DFT results

Calculations on Ta3Co4Ge4 in Immm with optB86b-vdW (remark: doubtful: it includes the strain energy of another functional's geometry) yield a formation enthalpy of -0.3 eV/atom. With DFT (PBEsol), we obtain for CoAgRu in P3m1, no. 156 (on the lattice of RuIrCo) a net magnetization of 0.5 Bohr magnetons per atom. Calculations on skippenite (Bi₂Se₂Te) in R3̄m, no. 166 (+4.5% biaxial strain in the (11-20) plane, other dimensions held) with HSE06+D3 yield a m_e* of 0.16 m_0. With r2SCAN+rVV10, we obtain for TiGeSi2O8 in P3 (remark: doubtful: it includes the strain energy of another functional's geometry) a formation enthalpy of -2.8 eV/atom. Calculations on Ag6Si2O7 in P2/c (+3% uniaxial strain along [010]) with GW (G₀W₀@PBEsol) yield a computed energy gap of 1.1 eV. Calculations on ZnMg₃SeS₂Te in C2, no. 5 with mBJ yield a m_e* of 0.31 m_0. With r2SCAN+D3(BJ), we obtain for Sn₃S₂Se₂Te₂ in P3m1, no. 156 a volume per atom of 27 Å3/atom. Calculations on MnAuHf in I4mm, no. 107 (on the lattice of HfPdMn) with r2SCAN meta-GGA yield a bulk modulus of 160 GPa. Calculations on In₅P₂As₃ in I4̄m2, no. 119 with GFN1-xTB (tight binding) yield a Voigt–Reuss–Hill shear modulus of 17.90 GPa, a Young's modulus (Voigt–Reuss–Hill average) of 48.72 GPa, an elastic stiffness c11 of 86.98 GPa, an elastic stiffness c12 of 37.88 GPa, an elastic stiffness c13 of 50.32 GPa and an elastic stiffness c33 of 75.45 GPa. Calculations on RhNiCu3Al5 in P4mm (-2% biaxial strain in the (100) plane) with HSE06 hybrid DFT yield a N(E) within ~0.2 eV of E_F of 0.185 states/eV per atom, a ΔE vs. the undeformed cell of 3.097 meV per atom and an avg. in-plane stress (+ = tension) of -2.312 GPa. With EAM (force field), we obtain for Cu₃Pt₂Co in Pmmm, no. 47 a Voigt–Reuss–Hill shear modulus of 47.64 GPa, a Young's modulus (Voigt–Reuss–Hill average) of 130.3 GPa, a Poisson's ratio ν_H in the Hill approximation of 0.368, a longitudinal sound velocity v_l (polycrystalline) of 3.976 km s⁻¹, a transverse wave speed c_T in a polycrystalline solid of 1.819 km s⁻¹ and a Θ_D (elastic) of 264.4 K. With BEEF-vdW, we obtain for Sn₃Rh₂RuU₃ in P6̄, no. 174 (+1% biaxial strain in the (0001) plane) a volume per atom of 22 Å3/atom. Calculations on FeLaSrBaO₆ in F4̄3m, no. 216 with HSE06 hybrid DFT (remark: not the ground state) yield a maximum local spin moment of 2.910 Bohr magnetons. With PET-OMat-S (machine-learned potential), we obtain for Fe₂Ba₂O₇ in Fd3̄m, no. 227 (remark: without LO-TO splitting) an ω_max(Γ) of 393 cm-1. With PBEsol+D3(BJ), we obtain for Zn₂SSe in Cmc2₁, no. 36 (remark: doubtful: it includes the strain energy of another functional's geometry) a total energy with respect to the Pm-ordered phase of 2.101 meV per atom. Calculations on In₂Pd₄LuMg in R3̄m, no. 166 (-0.75% uniaxial strain along [0001]) with r2SCAN meta-GGA yield a computed energy gap of 0.0 eV.